Calculated properties

| formula | symmetry | method | result |
|---|---|---|---|
| Mn2RhS4 | C2/m | r²SCAN | average Bader volume of Mn 10.2 Å^3; average Bader volume of Rh 14.1 Å^3; average Bader volume of S 20.7 Å^3 |
| NpNa3Cl6 | R-3 | r²SCAN+U | average Bader volume of Na 9.5 Å^3; average Bader volume of Np 21.4 Å^3; average Bader volume of Cl 36.6 Å^3 |
| CoCaSrF7 | Pnma | r²SCAN+U | average Bader volume of Sr 16.8 Å^3; average Bader volume of Ca 11.7 Å^3; average Bader volume of Co 7.2 Å^3; average Bader volume of F 15.2 Å^3 |
| Cu2KAsBr6 | R-3 | r²SCAN+rVV10 | average Bader volume of K 21.4 Å^3; average Bader volume of Cu 18.3 Å^3; average Bader volume of As 16.4 Å^3; average Bader volume of Br 36.9 Å^3 |
| C10H6O2N2F6 | P-1 | r²SCAN+rVV10 | average Bader volume of C 7.7 Å^3; average Bader volume of H 4.5 Å^3; average Bader volume of O 16.5 Å^3; average Bader volume of N 12.9 Å^3; average Bader volume of F 14.4 Å^3 |
| Ag2IrCa3 | Cmmm | r²SCAN | average Bader volume of Ca 13.9 Å^3; average Bader volume of Ir 33.6 Å^3; average Bader volume of Ag 31.1 Å^3 |
| Ta3Mo2Ir | Cmmm | r²SCAN | average Bader volume of Ta 14.3 Å^3; average Bader volume of Mo 17.2 Å^3; average Bader volume of Ir 21.2 Å^3 |
| BaAu3GaAl | Cmcm | r²SCAN | average Bader volume of Ba 28.8 Å^3; average Bader volume of Au 31.7 Å^3; average Bader volume of Ga 16.4 Å^3; average Bader volume of Al 8.0 Å^3 |